{"formula": "4H-SiC", "sg": "P63mc", "case": "Mg on Si's site next to vanadium (V, which isn't a vacancy) on Si's site, 4H polytype, charge +1, spin 1, on the hexagonal site of Si and the quasi-cubic site of Si, about Cs symmetry, nucleus: C with 3 Si at 1.85 to 1.86 Å and 1 Mg at 2.16 Å, 3.41 Å from the atom with the most spin", "xc": "HSE06 hybrid DFT", "carbon-13 contact hyperfine coupling [MHz]": 20.2, "b(¹³C) (where A∥ = a + 2b) [MHz]": 16.7, "atomic spin population (Voronoi partitioning) [electrons]": 0.354, "site-projected net spin of s character (PAW sphere) [electrons]": 0.012, "atomic p spin population ρ_p (PAW sphere) [electrons]": 0.193}
{"formula": "cleavage of Ge–O in Ge(GeH3)3–OGeH3 by HCl (aq.), native Ge oxide cluster model", "case": "3 further explicit waters, etchant at 1 mol/L, its parts already together, associative path", "xc": "ωB97M-V/SMD//B3LYP-D4", "remark": "this method missed its lab check", "ΔG of the reactant complex vs. separated reactants (25 °C) [kJ mol⁻¹]": 5.4, "G_rel of the intermediate (adduct, 25 °C, separated reactants as reference) [kJ mol⁻¹]": -13.7, "Gibbs free energy of the product complex relative to the separated reactants at 25 °C [kJ mol⁻¹]": -16.6}
{"formula": "the reaction IrCp(CO)2* → Ir(CO)2* + (Cp)* on Ir(211) precovered with 5.5 H per nm²", "case": "1.82 nm² cell", "xc": "RPBE//rev-vdW-DF2", "remark": "an adsorbate's ring lies on the surface, and has nearly left its metal; the saddle is mainly another motion than the bond's breaking", "transition-state energy relative to the adsorbed reactant [eV]": 0.07}
{"formula": "amorphous In-Ga-O with In:Ga = 1:5", "case": "Ga atom (with a share of the trapped electrons; neighbours O at 1.90, 1.90 and 1.94 Å; nearest metal Ga at 2.66 Å; 1.47 Å from the defect) at an O vacancy (charge 0; the missing O was bonded to 1 In and 2 Ga; nearest metals Ga at 1.5 Å, Ga at 1.7 Å, In at 2.2 Å, Ga at 3.5 Å and Ga at 3.6 Å)", "xc": "r2SCAN ΔSCF", "remark": "not checked against measurements; a learned potential made the glass", "E_B(Ga 2p) − ⟨E_B(Ga 2p, defect-free film)⟩ [eV]": -0.39}
{"formula": "an O vacancy near the interface of SiO2 on the polar faces of 4H-SiC", "case": "3.1 Å into the amorphous SiO2 from interface 1, the Si face, (0001), of 4H-SiC against SiO2, total charge 0, reaction: Si-Si + NH3 → Si-NH2 + H-Si", "xc": "r2SCAN+rVV10", "remark": "one path at one site in one model; the bonds that change differ from those named; an end point may not be fully relaxed; the products have a lower arrangement; not checked against measurements", "final-state energy relative to the isolated neutral site and gas-phase NH3 [eV]": -0.51}
{"formula": "the reaction HCOOH* → COOH* + H* on Ru(0001) precovered with 2.0 CH2CHCHCH2 per nm²", "case": "1.02 nm² cell", "xc": "harmonic transition-state theory on optB88-vdW//rev-vdW-DF2", "remark": "the same calculation in rev-vdW-DF2 missed its lab check on clean surfaces' barriers; any barrier to entering the layer is left out", "log10(reaction probability per collision from the gas) at 300 °C, site blocking by the layer ignored": 0.0}
{"formula": "reaction Co(iPr-dad)2* → Co(iPr-dad)* + iPr-dad* on Si-terminated CoSi2(111) precovered with 5.4 Cl per nm²", "case": "1.49 nm² cell, iPr-dad: 1,4-diisopropyl-1,4-diazabutadiene", "xc": "RPBE//rev-vdW-DF2", "remark": "DFT didn't follow the whole path", "transition-state energy referenced to the vapour-phase reactant [eV]": 2.01}
{"formula": "uncovered GaAs(110)", "case": "band of the antisymmetric C-H stretch of CH3 bonded to N (the lower in wavenumber of 2 such; 2 modes per cell) at the reacting site after the step SiMe3(NMe2) → SiMe3* + NMe2*, 1.4 nm² cell", "xc": "rev-vdW-DF2", "remark": "the product may have lower forms", "intensity-weighted band centre (harmonic) [cm-1]": 2862}
{"formula": "ceria (CeO2)", "case": "Au interstitial", "xc": "HSE06 hybrid DFT", "remark": "a lower state may be missing; spin-orbit coupling matters here, and is left out; less sure for a partly filled d or f shell; r2SCAN misplaces the host's 4f levels; an unsure finite-size correction; the host's gap may be too narrow; this method missed its lab check", "(5+/3+) level relative to the valence band maximum [eV]": 0.65, "(5+/3+) level's depth below the conduction band minimum [eV]": 2.98}
{"formula": "amorphous indium gallium zinc oxide with an atomic ratio of In:Ga:Zn = 1:3:6", "case": "H atom (neighbours Zn at 1.57 Å (which has 3 O), Zn at 1.84 Å (4 O); nearest O at 2.30 and 2.60 Å) at interstitial H (charge -1; as H on metal; nearest metals Zn at 1.6 Å, Zn at 1.8 Å, Zn at 2.6 Å, Ga at 2.9 Å and Ga at 3.4 Å)", "xc": "r2SCAN meta-GGA", "remark": "such values missed their lab check, which had only other elements; a learned potential made the glass; usually not the lowest form at this charge; includes a lasting rearrangement of the glass", "²H QCC (C_Q) [MHz]": 0.057, "η_Q": 0.58}
{"formula": "bare Si(001)-(2×1) surface, biaxial strain −3.0%", "case": "neutral Al atom on Si's site, 2.22 nm² cell", "xc": "r2SCAN+rVV10", "remark": "includes a rearrangement of the surface", "mean Al–host bond length d_avg at a site in the second atomic layer [Å]": 2.46, "average length of the Al–host bonds in the third atomic layer, directly beneath a dimer row [Å]": 2.62, "average length of the Al–host bonds in the fourth atomic layer, directly beneath a dimer row [Å]": 2.44}
{"formula": "InGaZnO4", "sg": "No. 10", "case": "W-F pair (W(In)–F(i)), Ga and Zn ordered in rows, charge +1, spin 1/2, on the In site with 6 O at a mean 2.19 Å, about Cs symmetry, nucleus: Zn with 4 O at 1.96 to 2.05 Å, 3.52 Å from the atom with the most spin, mean of 2 alike", "xc": "HSE06 hybrid DFT", "remark": "sensitive to the k-mesh; the isotropic part lacks core polarization", "zinc-67 hyperfine interaction along the principal axis of weakest coupling [MHz]": 1.64, "intermediate-magnitude principal value of the ⁶⁷Zn hyperfine tensor [MHz]": 1.69, "principal component of A(⁶⁷Zn) with the largest absolute value [MHz]": 2.09}